Compound, System, Functional, Remark, ¹³⁹La Fermi contact hyperfine coupling [MHz], ¹³⁹La dipolar hyperfine term A_dip (A∥ = A_iso + 2A_dip) [MHz]
A-type lanthanum(III) oxide, "N-N pair (NO–NO), charge -1, spin 1/2, on the O site with 6 La at a mean 2.73 Å and the O site with 4 La at a mean 2.39 Å, about Cs symmetry, nucleus: La with 6 O at 2.37 to 2.76 Å and 1 N at 2.75 Å, 2.75 Å from the atom with the most spin", r2SCAN on HSE06 geometries, this charge is never the stable one; the isotropic part lacks core polarization, -21.1, -2.18